DFT results

Calculations on Cu at the coincidence-site interface formed by Ir(111) and wurtzite-type AlN(000$\bar{1}$) with N termination (areal solute density 1/0.77 nm⁻², commensurate 4:3 surface cells, θ = 30°, ε(AlN) = 1%, 1%) with DFT-r2SCAN (remark: not checked against measurements; an idealized interface, with no sites tried inside the AlN; the fracture surfaces are metastable) yield a fracture-surface segregation energy of a solute in Ir, from a bulk substitutional site to the Ir fracture surface, negative if bound of -1.86 eV.